| Compound | Space group | Case | Functional | Result |
|---|---|---|---|---|
| MgPd3P (magnesium palladium phosphide) | - | slab cut parallel to the (010) plane, thickness t ≈ 8 Å (ordered-cell indices), Hg substitution at the outermost Mg sites | PBEsol | avg. NN distance r_NN 2.361 Å; thickness d from the bottommost to the topmost atom 6.109 Å; substituent–host nearest-neighbor distance in the film 2.756 Å |
| RbNaCdO2 | C2/c | (001) surface, 7.2 Å film | HSE06 | avg. NN distance r_NN 2.252 Å; geometric slab thickness excluding atomic radii 5.990 Å; separation of the closest pair of atoms 2.012 Å |